First-principles data

InSn2Bi in Pmmn | r2SCAN+rVV10 | colour CIELAB (L*) 93 | colour CIELAB (a*) 0.00 | colour CIELAB (b*) -1 | colour CIELAB (C*) 1
NbRh4Ga5 in P4/mmm | DFT (r2SCAN) | colour CIELAB (L*) 76 | colour CIELAB (a*) 0.00 | colour CIELAB (b*) 3 | colour CIELAB (C*) 3
Pd2PtAg5 in Pbam | DFT (r2SCAN) | colour CIELAB (L*) 79 | colour CIELAB (a*) 2 | colour CIELAB (b*) 6 | colour CIELAB (C*) 6
MgAg2Zn2 in C2/m | DFT (r2SCAN) | colour CIELAB (L*) 88 | colour CIELAB (a*) -1 | colour CIELAB (b*) -2 | colour CIELAB (C*) 2
Cu3Au2Ga in Cmmm | DFT (r2SCAN) | colour CIELAB (L*) 84 | colour CIELAB (a*) 8 | colour CIELAB (b*) 10 | colour CIELAB (C*) 13
Sc5SeS5 in C2/m | DFT (r2SCAN) | colour CIELAB (L*) 35 | colour CIELAB (a*) 20 | colour CIELAB (b*) -18 | colour CIELAB (C*) 27
Ca2Pt2Au in C2/c | DFT (r2SCAN) | colour CIELAB (L*) 75 | colour CIELAB (a*) -1 | colour CIELAB (b*) 3 | colour CIELAB (C*) 3
Sr2Zn3AlSn4 in P-4m2 | DFT (r2SCAN) | colour CIELAB (L*) 79 | colour CIELAB (a*) 1 | colour CIELAB (b*) -3 | colour CIELAB (C*) 3
IrSn2 in Cmce | DFT (r2SCAN) | colour CIELAB (L*) 70 | colour CIELAB (a*) 1 | colour CIELAB (b*) -5 | colour CIELAB (C*) 5
Sc6SbSe5 in C2/m | DFT (r2SCAN) | colour CIELAB (L*) 50 | colour CIELAB (a*) 7 | colour CIELAB (b*) -13 | colour CIELAB (C*) 15
Ca2Pt4Al3Sn in P-4m2 | DFT (r2SCAN) | colour CIELAB (L*) 82 | colour CIELAB (a*) 2 | colour CIELAB (b*) 1 | colour CIELAB (C*) 2
YScGa4 in Immm | DFT (r2SCAN) | colour CIELAB (L*) 74 | colour CIELAB (a*) 3 | colour CIELAB (b*) 0.00 | colour CIELAB (C*) 3